crystal; symmetry; case; functional; remark; result
bare CoSi2(111), ending in a Si-Co-Si trilayer; -; ordered monolayer of the phosphonic acid C12H27O3P (R-PO(OH)2 → RPO3H* + ½ H2, R = dodecyl); BEEF-vdW on rev-vdW-DF2 geometries; "this kind of calculation missed its lab check; at one density or more, a proton has passed between the heads, so the equation gives their average form; at one density or more, includes a rearrangement of the surface"; packing density with the lowest energy per molecule (out of 3.28 and 4.1) 4.10 molecules/nm²
amorphous GaZnO_x (Ga/Zn = 5/1); -; "Ga atom (bonded to 4 O; 3.91 Å from the defect) (the higher in shift of 2 such) at interstitial H (charge -1; as H on metal; nearest metals Ga at 1.6 Å, Ga at 1.7 Å, Ga at 2.8 Å, Ga at 3.0 Å and Ga at 3.1 Å)"; DFT-r2SCAN; "not checked against measurements; a learned potential made the glass; usually not the lowest form at this charge; without the cell's charged background, about 0.2 eV higher per unit of positive charge; with the core hole its sign may differ"; "initial-state Ga 1s binding-energy shift (relative to its element's mean in the defect-free film) 0.39 eV; initial-state Ga 1s binding-energy shift (relative to the same atom without the defect) 0.00 eV"
amorphous InGaO_x (In/Ga = 1/5); -; O atom (neighbours Ga at 1.83 Å (which has 4 O), Ga at 1.84 Å (5 O), Ga at 2.02 Å (5 O)), defect-free, quenched sample 4, 1 eV broadening, energy scale calibrated to ZnO's measured peak; LAK with a full core hole on r2SCAN geometries; "not checked against measurements; a learned potential made the glass"; "peak cross-section of the O K-edge absorption (1st of 3 peaks) 0.83 Mb; peak cross-section of the O K-edge absorption (2nd of 3 peaks) 0.90 Mb; peak cross-section of the O K-edge absorption (3rd of 3 peaks) 0.39 Mb"
bare monoclinic HfO2(-111); -; "N atom (in C6H18N3Sn; bonded to 2 C and Sn) of the adsorbed product of the step Sn(NMe2)4 → Sn(NMe2)3* + NMe2*, coverage 0.76 per nm²"; r2SCAN on r2SCAN+rVV10 geometries; the product may have lower forms; "Bader charge of N (ground state) -1.29 e; Bader charge of N (with the core hole, counting its charge) -1.19 e; adsorbate's gain of Bader electrons with the core hole (which overstates the charge transfer) 0.20"
Al3 Ru2; I4/mmm; substitutional Cu impurity at the Ru site (Cu_Ru); DFT-r2SCAN; -; "Bader charge of Cu -1.00 e; magnetic moment of Cu 0 μB; relaxation volume 0.2 Å³; shortest Cu-Al distance 2.58 Å; shortest Cu-Ru distance 2.86 Å"
the reaction HCOOH* → CHOH* + O* on Ru(0001) precovered with 1.9 (MeCp) per nm²; -; 1.59 nm² cell; harmonic transition-state theory on rev-vdW-DF2; "this method missed its lab check on clean surfaces' barriers; an adsorbed state may be short-lived"; log10 of the backward rate constant in s⁻¹ (300 °C, per site at unit coverages) 1.9
Ca at the Σ5 (310)[001] symmetric tilt grain boundary in fcc Cu; -; substituting on the most compressed Cu site, one solute atom per 0.81 nm²; DFT-r2SCAN; this method missed its lab check; segregation energy from a substitutional site in bulk Cu (negative if bound) -0.44 eV
alpha-AlF3; R-3c; substitutional Se impurity at the F site (Se_F); DFT-r2SCAN; -; "distance from the Se atom to its nearest neighbour, F (charge +5) 1.69 Å; displacement of the Se atom from the lattice site (charge +5) 0.97 Å; distance from the Se atom to its nearest neighbour, F (charge +4) 1.75 Å; displacement of the Se atom from the lattice site (charge +4) 1.50 Å; distance from the Se atom to its nearest neighbour, F (charge +3) 1.81 Å; displacement of the Se atom from the lattice site (charge +3) 1.50 Å"
α-cristobalite SiO2(101) with 4.9 single silanols per nm²; -; "band of the rock of CH3 bonded to C (mixed with the wag of CH2 bonded to C and Mo; the lower in wavenumber of 2 such; one mode per cell) at the reacting site after the step O-MoCl4* + BEt3 → O-MoEtCl3* + BEt2Cl (earlier: MoCl5 binds at O-H and loses Cl as HCl), 1.6 nm² cell"; rev-vdW-DF2; "not checked against measurements; the product may have lower forms"; infrared intensity (per cell, field normal to the surface) 60 km/mol
oxygen-vacancy–hydrogen complex near the interface of a-Al2O3-capped β-Ga2O3(-201); -; 5.0 Å into the amorphous Al2O3 from interface 1; TASK; "one site in one model; shallow levels aren't counted; the passivant doesn't stay bonded at the defect"; "stable charge with the Fermi level at the VBM of β-Ga2O3 3 e; stable charge with the Fermi level at the CBM of β-Ga2O3 1 e"
HCO on Rh(211) in the presence of preadsorbed EtCp (1.7 ligands/nm²); -; 1.78 nm² cell; r2SCAN+rVV10//rev-vdW-DF2; "the same calculation in rev-vdW-DF2 missed its lab check on clean surfaces; the slab's lower magnetic state isn't used; the clean surface's cell may differ in width"; change in adsorption energy from the clean surface (positive if weaker) 0.12 eV
BAs:Si (F-43m, [Si] = 2.3×10²¹ cm⁻³, 6.25% of the As sublattice); -; periodic array of neutral dopants, at the undoped r2SCAN lattice, no spin-orbit coupling; TASK on r2SCAN geometries; the same calculation in HSE06 missed its lab check; "optical effective mass of the holes 0.350 m_e; unscreened plasma energy 3.00 eV"